Simulation summary

We ran RPBE//rev-vdW-DF2 on the reaction Al(CH3CH(CH2)CH3)(CH2CHCH2)* → Al(CH3CH(CH2)CH3)* + CH2CHCH2* on Al/Ni-terminated NiAl(110) (remark: this method puts whole depositions too far uphill) and found that its ΔE$_r$ (each adsorbed species calculated separately) is 0.01 eV.
When titanium incorporated on the scandium sublattice in L12 Al$_3$Sc [Pm$\bar{3}$m, no. 221] is calculated with RPBE (remark: not checked against measurements), the one third of the trace of the isotropic elastic dipole tensor, Tr(P)/3 (positive if the defect expands the lattice) is -3.6 eV.
We ran PBEsol on rs-MgO (16-f.u. supercell, 1 Mg replaced with Be) ((001) film at 0% biaxial strain, space group R3m, pseudocubic axes a ≤ b, single domain at 0 K and fixed strain) (remark: the same calculation in r2SCAN+rVV10 missed its lab check; r2SCAN+rVV10 misses the rise in permittivity seen in real (Be,Mg)O films) and found that its mean static dielectric constant ε$_0$ is 10.5, its out-of-plane ε(0) is 10.5, its zero-frequency relative permittivity along a is 10.5, its static relative permittivity along the b axis is 10.5 and its static permittivity parallel to the c axis is 10.5.
We ran PBEsol ΔSCF on r2SCAN+rVV10 geometries on a surface Ta atom (bonded to 5 N, and to C of the adsorbate; 0.7 Å below the adsorbate-free surface's top heavy atom) beside reacted SiMe3(NHSiMe3) (split into C3H10NSi (on Ta) and C3H9Si (on Ta)) on bare cubic TaN(100), distorted (coverage 0.65 per nm²) (remark: its lab check passed, but had no case like this; the thin slab distorts; the surface is metastable, as it has a lower form; the slab is probably too thin, so it may be 0.4 eV off; its calibration, in a metal, may not carry over; other products may be lower) and found that its Ta 4f7/2 binding energy (referenced to the Fermi level, calibrated to one measured line) is 23.77 eV.
When the reaction Ru(EtCp)2* → Ru(EtCp)* + (EtCp)* on Ru(0001) precovered with 10.1 H per nm² (1.59 nm² cell) is calculated with RPBE//rev-vdW-DF2 (remark: the search may have missed a lower arrangement of the layer; DFT didn't follow the whole path; the reactant is unbound in this method, so this means little), the energy barrier for the surface reaction from the adsorbed initial state is 1.81 eV.
When the gas-phase reaction HfCpCl3 + SiH3OSiOSiH3 → Hf(SiCl(OSiH3)2)CpCl2 (second reactant: a molecular model of a twofold Si, which is a silylene; surface modeled: silica) is calculated with r2SCAN-D4//ωB97X-D3(BJ) (remark: not checked against measurements; another of the model's groups binds in the highest saddle, which may lie too low), the relative enthalpy ΔH of the singlet TS in step 1 of 2 at 298 K (separated reactants as zero) is -31.5 kJ mol⁻¹.
When the reaction Hacac → C5H7O2* + H* (by C-H scission; Hacac = acetylacetone (enol)) on pristine W(110) (1.13 nm² cell) is calculated with r2SCAN+rVV10 (remark: not checked against measurements), the ΔE$_{rxn}$ (separated reactants → adsorbed products, surface annealed) is -3.79 eV.
We ran PBEsol (partly with r2SCAN force constants) + T-matrix and Boltzmann transport on Ca on Ge's site in diamond-cubic Ge [Fd-3m] (charge -2, Ca relaxed off the site, like an interstitial beside a vacancy, no free-carrier scattering) (remark: the same calculation in r2SCAN missed its lab check on dopants that give free carriers; from a small supercell, whose images affect the defect strongly; the host's gap nearly or wholly closes in this functional; rough, as an atom is too loosely held to be harmonic; sensitive to a small gap between the defect's levels) and found that its lattice thermal conductivity at room temperature for a defect concentration of 1 × 10¹⁷ cm⁻³ is 49.7 W m⁻¹ K⁻¹, its phonon thermal conductivity at room temperature and a defect density of 1 × 10¹⁸ cm⁻³ is 47.7 W m⁻¹ K⁻¹, its lattice thermal conductivity (LTC) with 1 × 10^19 defects/cm^3 at room temperature is 37.7 W m⁻¹ K⁻¹ and its lattice heat conductivity for 1 × 10²⁰ defects per cubic centimetre at room temperature is 18.8 W m⁻¹ K⁻¹.